Simulation summary

Bi<sub>2</sub>Ge<sub>3</sub>Se<sub>6</sub> in R3m
functional: r2SCAN+rVV10
bulk modulus B: 32 GPa

Li<sub>2</sub>BaSiS<sub>4</sub> in I-42m
functional: r2SCAN meta-GGA
splitting of the top two valence bands: 0.31 eV

Fr<sub>2</sub>BiCuCl<sub>6</sub> in Fm-3m
functional: r2SCAN+rVV10
electron effective mass for density of states calculations: 1.0 m_0
effective density of states at the conduction band edge at room temperature: 2.6e+19 per cm³
energy of the next conduction band above the lowest one: 1.74 eV
effective mass of holes: 0.61 m_0
effective hole mass for density of states calculations: 1.7 m_0
N<sub>v</sub> at room temperature: 5.5e+19 per cm³

Sc<sub>6</sub>Fe<sub>2</sub>Bi in Immm
functional: r2SCAN meta-GGA
Bi 6p orbital occupancy per atom: 4.0
centroid of the occupied Bi 6p PDOS (E<sub>F</sub> = 0): -3.49 eV